Computed values

Q: What does r2SCAN give for a complex of substitutional C on the O site and interstitial H in α-quartz SiO2 (charge +1, atom: C with 1 H at 1.09 Å and 2 Si at 1.87 Å, part of the defect)?
A: The QTAIM atomic charge of C in the ground state is -1.07 e.

Task: estimate the optB88-vdW//r²SCAN+rVV10 result for the reaction O-H* + Hf(NMe2)4 → O-Hf(NMe2)3* + HNMe2 (Hf(NMe2)4 = tetrakis(dimethylamido)hafnium) at a full inhibitor layer of 3-hexyne (bound by hexyne + H* → C6H11*; 2.7 per nm²) on amorphous TiO2 with 4.1×10¹⁴ OH/cm² (supercell area of 1.46 nm²) (remark: not checked against measurements; one patch of a glass that a learned potential made).
Answer: overall reaction energy, separated reactants to separated products -0.61 eV

Q: What does r²SCAN-D4//PBE0-D3(BJ) give for the gas-phase reaction TaF5(NMe3) → TaF5 + NMe3 (remark: not checked against measurements)?
A: The bond strength as the dissociation enthalpy at T = 298 K is 129.9 kJ mol⁻¹.

Task: estimate the r2SCAN result for an In atom (bonded to 6 O; 2.99 Å from the defect) at interstitial H (charge -1; as H on metal; nearest metals Zn at 1.7 Å, In at 1.9 Å, In at 3.0 Å, In at 3.3 Å and Ga at 3.4 Å) in amorphous 3:1:1 indium-gallium-zinc oxide (remark: such values missed their lab check, which had only other elements; a learned potential made the glass; usually not the lowest form at this charge).
Answer: indium-115 quadrupolar coupling C_Q -166 MHz and electric field gradient asymmetry parameter 0.55